At the ωB97X-D3(BJ) level, gaseous CH2I2⁺ (doublet, rearranged, cation of: diiodomethane) shows a q_Hirshfeld(C) of -0.06 e, a Hirshfeld charge q(H) per atom of 0.10 e, a Hirshfeld charge q(I) per atom of 0.43 e, an integrated spin density on the C atom (Hirshfeld partitioning) of 0.02, a Hirshfeld Nα − Nβ for each H atom of 0.00 and a Hirshfeld Nα − Nβ for each I atom of 0.49.